reaction Ru(cymene)(chd)* → Ru(cyclo[CH2CHCHCHCHCH])(cymene)* + H* on Ru(10-15) precovered with 5.9 O per nm², 1.69 nm² cell, chd: 1,3-cyclohexadiene, cymene: p-cymene | optB88-vdW//rev-vdW-DF2 (remark: the same calculation in rev-vdW-DF2 missed its lab check on clean surfaces' barriers; the barrier may be far too high, as the path may not begin at the reactant's lowest pose; the layer rearranges into a higher form than its reference, and a lower one may exist; the search may have missed a lower arrangement of the layer; it binds differently on the clean surface) | ΔEa,app (covered − clean), with gas-phase reference states: 2.76 eV
conversion of adsorbed H2O2 to adsorbed OOH plus adsorbed hydrogen on Rh(111) covered beforehand by 1.3 hfac per nm², 1.57 nm² cell, hfac: hexafluoroacetylacetonate | rev-vdW-DF2 (remark: this method missed its lab check on clean surfaces' barriers; only an estimate, as no saddle converged; a reactant or product has no intact minimum; the clean surface's value is doubtful; the clean surface's cell may differ in width) | ΔEa,app (covered − clean), with gas-phase reference states: 0.04 eV
reaction MoCp(CO)2(NO)* + O* → Mo(CO)2(NO)* + cyclo[CH(O)CHCHCHCH]* on Mo(110) precovered with 4.6 O per nm², simulation cell of 1.75 nm² in the surface plane | rev-vdW-DF2 (remark: this method missed its lab check on clean surfaces' barriers; the clean surface's value is doubtful; only an estimate, as no saddle converged; the clean surface's cell may differ in width; further bonds break past the saddle) | ΔEa,app (covered − clean), with gas-phase reference states: -0.01 eV
reaction Ir(EtCp)(chd)* + O* → Ir(cyclo[C(CHCH3)CHCHCHCH])(chd)* + OH* on Ir(111) precovered with 5.0 O per nm², 1.61 nm² cell, chd: 1,3-cyclohexadiene | optB88-vdW//rev-vdW-DF2 (remark: the same calculation in rev-vdW-DF2 missed its lab check on clean surfaces' barriers; the clean surface's cell may differ in width) | ΔEa,app (covered − clean), with gas-phase reference states: 0.12 eV